Computed values

In<sub>2</sub>Ag<sub>2</sub>S<sub>3</sub>Te (space group No. 5); SG4; elastic Debye temperature: 184.0 K
TiZrRb<sub>4</sub>Sb<sub>4</sub> (space group No. 23); GGA-PBEsol; elastic Debye temperature: 120.8 K
GaCo<sub>3</sub> (space group No. 225); r²SCAN; elastic Debye temperature: 437.0 K
Hf<sub>4</sub>MgN<sub>5</sub> (space group No. 71), on the lattice of MgTi4N5; r²SCAN; elastic Debye temperature: 690.3 K
Ga2PN (space group Pmc21); GGA-PBEsol; elastic Debye temperature: 491.8 K
GaIn4AsSb4 (space group Cm); MACE-MPA-0 (machine-learned potential); elastic Debye temperature: 195.5 K
BaLaFeSnO6 (space group Pc), on the lattice of SrLaFeSnO6; r²SCAN; elastic Debye temperature: 480.1 K
Sc<sub>2</sub>SbSe (space group No. 166); DFT-LDA; elastic Debye temperature: 352.0 K
NaVF3 (space group Imma); GGA-PBEsol; elastic Debye temperature: 352.8 K
Al<sub>2</sub>Mg<sub>3</sub>Se<sub>6</sub> (space group No. 146); GGA-PBEsol; elastic Debye temperature: 231.8 K
Ag<sub>5</sub>Eu<sub>4</sub>Sr (space group No. 123), on the lattice of SrCa4Ag5; r²SCAN; elastic Debye temperature: 175.9 K
AgScCa<sub>2</sub>Te<sub>4</sub> (space group No. 10); r²SCAN; elastic Debye temperature: 228.0 K
Co<sub>2</sub>VNb<sub>3</sub>Si<sub>4</sub> (space group No. 5); GGA-PBEsol; elastic Debye temperature: 603.1 K
tetragonal barium manganese tungstate (space group I4/mmm, tetragonal); GGA-PBEsol (remark: not the ground state); elastic Debye temperature: 366.4 K
B<sub>3</sub>AlP<sub>4</sub> (space group No. 38); PET-OMat-S (machine-learned potential); elastic Debye temperature: 781.4 K
Al<sub>2</sub>In<sub>3</sub>AsSb<sub>4</sub> (space group No. 44); SevenNet-0 (machine-learned potential); elastic Debye temperature: 180.2 K